Simulation summary

Within LAK on r²SCAN geometries, a Ga atom (with a share of the trapped electrons; neighbours O at 1.89, 1.90 and 1.90 Å; nearest metal Zn at 2.65 Å; 2.68 Å from the defect) at interstitial H (charge -1; as a hydroxyl; nearest metals In at 2.6 Å, In at 2.6 Å, Ga at 2.7 Å, In at 2.7 Å and Ga at 3.0 Å) in amorphous phase of In-Ga-Zn-O with 3:2:1 cation stoichiometry (remark: such values missed their lab check; a learned potential made the glass; it may ionize in a larger cell; metals trap two of the electrons, and in HSE06 such forms are almost never as stable as charge +1) is found to have a quadrupole coupling C_Q of ⁷¹Ga of -10.1 MHz and a field-gradient asymmetry η of 0.10.
A Pd substitutional on Ge in GeSi3 (P-4m2, no. 115) (ordered phase of the alloy) was studied in DD-RSH-CAM (remark: less sure for a partly filled d or f shell; a charge may not be stable; this method missed its lab check), where its transition level below conduction band (0/-1) equals 0.02 eV.
a trivalent silicon center bonded to two Si and one O near the interface of (001) silicon with a SiO2 interlayer capped by HfO2 (model 2) (0.5 Å into the Si from interface 1, the upper (001) face of Si against SiO2, total charge 0, reaction: Si• + H2 → Si-H + H) was studied in HSE (remark: one path at one site in one model; this method missed its lab check), where its reaction energy from separated reactants to separated products equals 0.89 eV.
A zirconium–oxygen divacancy (V_Zr–V_O) in HfZrO4 (HZO) (Pc, no. 7) (O site, CN = 2 Hf + 1 Zr, ⟨d⟩ = 2.11 Å, M = 1 μB (q = +1) and 0 μB (q = 0), metastable geometry for q = 0) was studied in HISS (remark: the host also self-traps holes; such values missed their lab check), where its vertical emission energy if radiative (hole capture at charge 0) equals 0.41 eV and its vertical photoionization energy (hole release from charge +1) equals 3.80 eV.
Within BEEF-vdW on rev-vdW-DF2 geometries, an ordered monolayer of the phosphonic acid C12H27O3P (R-PO(OH)2 → RPO3H* + H*, R = dodecyl, H* on a surface anion) on clean β-Ga2O3(010) (4.37 molecules/nm², 3 per cell) (remark: this kind of calculation missed its lab check; such changes were mostly too negative; protons moved, so the layer isn't quite the equation's product) is found to have a change in work function on coating (the step in the vacuum level, with no band bending) of -0.82 eV.
Within HSE, a Fe substitutional on Pb in orthorhombic PZO (lattice site 4g, 4 bonds to O averaging 2.50 Å) is found to have a distance from the Fe atom to its nearest neighbour, O (charge 0) of 1.95 Å, a displacement of the Fe atom from the lattice site (charge 0) of 1.05 Å, a distance from the Fe atom to its nearest neighbour, O (charge -1) of 2.02 Å, a displacement of the Fe atom from the lattice site (charge -1) of 1.26 Å, a distance from the Fe atom to its nearest neighbour, O (charge -3) of 2.06 Å and a displacement of the Fe atom from the lattice site (charge -3) of 1.62 Å.
Within r²SCAN, an In atom (bonded to 6 O; 3.73 Å from the defect) at an O vacancy holding one H (charge -1; as H on metal; the missing O was bonded to 3 In and 1 Zn; nearest metals In at 1.9 Å, In at 2.1 Å, In at 2.6 Å, Zn at 2.7 Å and In at 2.9 Å) in amorphous In-Zn oxide (In:Zn = 2:1) (remark: such values missed their lab check, which had only other elements; a learned potential made the glass; it may ionize in a larger cell; metals trap two of the electrons, and in HSE06 such forms are almost never as stable as charge +1) is found to have a quadrupole coupling C_Q of ¹¹⁵In of -230 MHz and a field-gradient asymmetry η of 0.84.
the gas-phase HfCl4 + In(CH3)3 ligand-exchange product complex before dissociation into Hf(CH3)Cl3 and In(CH3)2Cl (multiplicity = 1) was studied in PW6B95-D3(BJ)//ωB97X-D3(BJ) (remark: not checked against measurements), where its enthalpy at 298 K relative to the separated reactants equals -71.7 kJ/mol.
Within LAK on r²SCAN geometries, an O atom (bonded to 3 Ga; 3.09 Å from the defect) at an O vacancy holding one H (charge -1; as H on metal; the missing O was bonded to 3 Ga; nearest metals Ga at 1.5 Å, Ga at 2.0 Å, Zn at 2.7 Å, Ga at 2.8 Å and Zn at 3.4 Å) in amorphous Ga-Zn oxide (Ga:Zn = 2:1) (remark: such values missed their lab check; a learned potential made the glass; metals trap two of the electrons) is found to have a quadrupole coupling C_Q of ¹⁷O of 4.92 MHz.
Within r²SCAN-D4/SMD//B3LYP-D4 with no outer waters, the substitution step from [TaO(C2H4NO2)(OH)3]⁻ to [TaO(C2H4NO2)2(OH)2]⁻ in water (C2H5NO2 consumed, H2O released) (ligand, in any protonation state: glycinate) (remark: not checked against measurements, and ωB97M-V/SMD's mean absolute error on binding constants is 9.3 log units) is found to have a log10 of the equilibrium constant at 25 °C of -1.3.
The recoil ejection of AlF from the surface of fluorinated (0001) surface of α-Al2O3 with 15.3 bridging F per nm² (7.416 eV recoil along the outward surface normal applied to AlF as a unit, bridging ligands included, 3 Al-O, 2 Al-F and 1 F-Al surface bonds, Al 0.84 Å beneath the topmost atom, 1.37 nm² supercell, T = 0 K, single MD trajectory, fragment taken as the kicked atoms with any ligands carried along, less any that detached) was studied in r²SCAN molecular dynamics (remark: may be off, as the trajectory didn't conserve energy well), where its greatest force pulling the departing fragment back equals 5.86 eV/Å and its rise of the departing fragment at the greatest force equals 0.42 Å.
An O atom (neighbours Ga at 1.80 Å (which has 4 O), Ga at 1.91 Å (6 O), Ga at 1.94 Å (6 O)) in amorphous In-Ga oxide (In:Ga = 1:5) (defect-free, quenched sample 2, 1 eV broadening, energy scale calibrated to ZnO's measured peak) was studied in LAK with a full core hole on r²SCAN geometries (remark: such values missed their lab check; a learned potential made the glass), where its onset of the O K-edge absorption (where the cross-section reaches 0.25 Mb) equals 532.73 eV, its centroid of the O K-edge absorption (over 528 to 548 eV) equals 539.09 eV, its peak energy of the O K-edge absorption (1st of 2 peaks) equals 534.6 eV and its peak energy of the O K-edge absorption (2nd of 2 peaks) equals 540.2 eV.
Within r²SCAN-D4/SMD//B3LYP-D4, Si-H bond oxidation by H2SO5 in water, with the Si(OSiH3)2(SiH3)-H cluster representing silicon's native oxide (3 additional explicit water molecules, 1 M preassociated etchant, stepwise oxidation) (remark: this method missed its lab check) is found to have a Gibbs energy of the reactant complex relative to the separated reactants (25 °C) of 31.5 kJ/mol, a Gibbs energy of the first transition state relative to the separated reactants (Si-O forms and 3 H transfers, 25 °C) of 83.0 kJ/mol, a Gibbs energy of the second transition state relative to the separated reactants (H-O forms, Si-H breaks, O-O breaks and 3 H transfers, 25 °C) of 73.4 kJ/mol and a Gibbs energy of the product complex relative to the separated reactants (25 °C) of -433.2 kJ/mol.
A free-standing wire, 0.43 nm across and running along [2-1-10], of IrAl3 (P6_3/mmc, no. 194) (4 atoms per unit cell, composition Al3Ir) was studied in r²SCAN (remark: magnetic here, unlike the bulk, perhaps spuriously; another spin state competes), where its largest atomic magnetic moment equals 0.04 μB, its lowest atomic magnetic moment (negative if opposed to the largest) equals -0.03 μB and its net sum of the atomic magnetic moments (per 4-atom cell) equals 0.05 μB.
the reaction Ti(N(CH3)2)3(Cp)* → Ti(N(CH3)2)3* + (Cp)* on Si-terminated C54-TiSi2(111) precovered with 7.7 CH3 per nm² (slab area 1.82 × 10⁻¹⁴ cm² per cell) was studied in harmonic transition-state theory on RPBE//rev-vdW-DF2 (remark: the surface itself rearranges; only an estimate, as no saddle converged; may be too fast, as any rise to the separated fragments isn't counted), where its log10 of the reaction probability per collision from the gas (300 °C, if the layer doesn't block it) equals -31.8.
The recoil ejection of MoS from the surface of initially bare Mo(110), then modified (added S: 4.8 per nm²) (kick along the outward normal to the group MoS as a whole with ligands that it shared with its neighbours, which has 10 Mo-Mo, 1 Mo-S and 2 S-Mo bonds to the surface and whose Mo lies 1.74 Å below the highest atom, 0.84 nm² cell at 0 K, one trajectory after a recoil of 11.47 eV) was studied in r²SCAN molecular dynamics, where its largest displacement in the slab (as the MoS comes clear) equals 0.70 Å.
an O vacancy near the interface of orthorhombic HfO2(100) on amorphous SiO2 (5.7 Å into the orthorhombic HfO2 from interface 2, at a site bonded to 3 Hf, Fermi level at the VBM of orthorhombic HfO2, against O2 molecules) was studied in HISS (remark: one site in one model; a nearby site is lower; a lower state of another sort isn't counted; not checked against measurements), where its formation energy (charge +2) equals -2.00 eV.
the aqueous cleavage of the Si-P bond of SiF3-PH2 (a cluster model of phosphorus-doped silicon) by water (3 further explicit waters, in pure water, associative path) was studied in ωB97M-V/C-PCM//B3LYP-D4 (remark: this method missed its lab check; in ωB97M-V/SMD it lies below a neighboring minimum, so is no barrier from that side), where its Gibbs energy of the second transition state relative to the separated reactants (H transfer, 25 °C) equals 21.0 kJ/mol.
the surface reaction Si2H6_ad → SiH3SiH2_ad + H_ad on Si-terminated MoSi2(112) (tetragonal phase) in the presence of 5.6 coadsorbed I per nm² (slab area 1.24 × 10⁻¹⁴ cm² per cell) was studied in harmonic transition-state theory on optB88-vdW//rev-vdW-DF2 (remark: the same calculation in rev-vdW-DF2 missed its lab check on clean surfaces' barriers; the surface itself rearranges; the barrier may be far too high, as the path may not begin at the reactant's lowest pose; the layer rearranges into a higher form than its reference, and a lower one may exist; the search may have missed a lower arrangement of the layer), where its log10 of the forward rate constant in s⁻¹ (200 °C) equals 1.4, its log10 of the forward rate constant in s⁻¹ (300 °C) equals 3.1 and its log10 of the forward rate constant in s⁻¹ (400 °C) equals 4.3.
Within HSE06 on r²SCAN geometries, an In atom (bonded to 5 O; 2.69 Å from the defect) at an O vacancy holding two H (charge +2; as one H on metal and a hydroxyl; the missing O was bonded to 2 In and 1 Zn; nearest metals Zn at 1.9 Å, In at 2.3 Å, In at 2.5 Å, Zn at 2.7 Å and In at 3.4 Å) in amorphous In-Zn oxide (In:Zn = 5:1) (remark: such values missed their lab check, which had only other elements; a learned potential made the glass) is found to have a quadrupole coupling C_Q of ¹¹⁵In of 311 MHz.
A C atom (in a molecule with no bond to the surface; bonded to 3 H and O; one of 3 alike) of intact adsorbed Si(nPr)(OMe)3 on α-cristobalite SiO2(101) with 4.9 single silanols per nm² (coverage 0.61 per nm²) was studied in r²SCAN on r²SCAN+rVV10 geometries, where its Bader charge of C (ground state) equals 0.46 e, its Bader charge of C (with the core hole, counting its charge) equals -0.59 e, its adsorbate's gain of Bader electrons with the core hole (which overstates the charge transfer) equals 0.06 and its range of the initial-state C 1s shifts over the like atoms (highest less lowest) equals 0.33 eV.
Within r²SCAN, MgZnO2:In (space group Pmc2₁) with In substituting 12.5% of Zn, [In_Zn] = 2.6×10²¹ cm⁻³ (ordered alloy, neutral dopants in a periodic supercell, undoped r2SCAN lattice parameters) (remark: not checked against measurements) is found to have a change from spin-orbit coupling in the Fermi level's depth in the band (undoped host with as many electrons in rigid bands) of -0.001 eV.
a Ge_2Si≡Ge• centre near the interface of SiO2 on relaxed Si0.25Ge0.75(001) (0.5 Å into the Si0.25Ge0.75 from interface 2, total charge 0, reaction: Ge• + HCl → Ge-Cl + H) was studied in r²SCAN + transition-state theory with a kT/h prefactor (remark: one path at one site in one model; the released atom ends up bonded, not free; more than one step, with one saddle converged; not checked against measurements), where its log10 of the zero-point-corrected reverse rate per second (at 125 °C) equals 1.6 and its log10 of the zero-point-corrected reverse rate per second (at 400 °C) equals 6.4.
interstitial C at the coincidence interface of Si-terminated CoSi2(111) with N-terminated wurtzite AlN(000-1) (one solute atom per 1.10 nm², matched at 9:13 surface cells, rotated by 13.9°, AlN strained by 0.7% and 0.7%) was studied in RPBE (remark: not checked against measurements; an idealized interface, with no sites tried inside the AlN; it's nearly two separate defects in one place), where its segregation energy from its most stable form, which pushes one Co off its site into an interstice, in bulk CoSi2 (negative if bound) (most stable site) equals -1.99 eV.
a Ga dangling bond (backed by three N) near the interface of SiO2 on GaN(1-100) (0.7 Å into the GaN from interface 2, total charge +1, reaction: Ga-H + H on an anion → bare Ga + H2) was studied in HISS (remark: one path at one site in one model; not checked against measurements), where its energy of the transition state relative to the neutral dangling bond alone, H2 in the gas and a hole at the valence edge of GaN equals -3.00 eV and its energy of the final state relative to the neutral dangling bond alone, H2 in the gas and a hole at the valence edge of GaN equals -3.35 eV.
Within HSE, an O atom (bonded to 2 Hf at 2.08 to 2.10 Å and 1 In at 2.13 Å; 1.9 Å from the defect's centre; 0.9 Å into the amorphous HfO2 from the interface) at an O vacancy (charge +2; 0.7 Å into the amorphous In3GaZn2O8 from the interface) in a stack of amorphous HfO2 film on amorphous In3GaZn2O8 (remark: one small model of the interface) is found to have an intrinsic-atomic-orbital (IAO) charge of O (ground state) of -0.80 e.
Within r²SCAN + one-dimensional multiphonon theory with HSE06 coupling, the B vacancy in h-boron nitride (P6_3/mmc, no. 194) (net magnetization 1 μB (q = 0), 2 μB (q = -1)) (remark: may be a broken-symmetry spin state; other routes probably dominate; such values missed their lab check badly, and real capture can be far faster) is found to have a direct multiphonon capture cross-section at 300 K (hole capture at charge -1) of 5.1e-19 cm².
Within r²SCAN+rVV10, the reaction I* + H* → HI(g) (recombinative desorption) at two top atoms that face each other across a trough (Si-I and Si-H) on H-terminated Si(110) except at the reaction site (slab model with a 1.25 nm² lateral cell) is found to have a zero-point correction to the reaction energy (to the separated products) of -0.10 eV.
the elementary step *SiI2N(C(CH3)(NCH(CH3)2))(CH(CH3)2) → *SiIN(C(CH3)(NCH(CH3)2))(CH(CH3)2) + *I on the Co/Si termination of CoSi(100) was studied in r²SCAN+rVV10//rev-vdW-DF2 (remark: the same calculation in rev-vdW-DF2 missed its lab check; close to its periodic image, so may depend on the cell's size; the slab's lower magnetic state isn't used), where its activation barrier from the adsorbed reactant equals 0.17 eV.
cation-codoped polar orthorhombic HfO2 containing La (6.25% of cation sites) and Nb (6.25% of cation sites) (in-plane lattice fixed to the polar phase's (001) plane at 0% biaxial strain, most stable orientation of this phase, one Hf28La2Nb2O64 special quasirandom structure) was studied in HSE06 on r²SCAN+rVV10 geometries (remark: not checked against measurements), where its calculated band gap (counting any defect levels) equals 4.59 eV.
the reaction Mo(NH3)(CO)4* → Mo(NH2)(CO)4* + H* on Mo/N-terminated β-Mo2N(001) was studied in harmonic transition-state theory on RPBE//rev-vdW-DF2, where its log10 of the forward rate constant in s⁻¹ (200 °C) equals 2.0, its log10 of the forward rate constant in s⁻¹ (300 °C) equals 3.8 and its log10 of the forward rate constant in s⁻¹ (400 °C) equals 5.0.
Hf(NH2)Cl2* dissociation to Hf(NH)Cl2* + H* on the HfN(100) surface exposing both Hf and N was studied in RPBE//rev-vdW-DF2 (remark: the barrier may be too low, as DFT didn't follow the whole path), where its activation barrier from the adsorbed reactant equals 0.69 eV.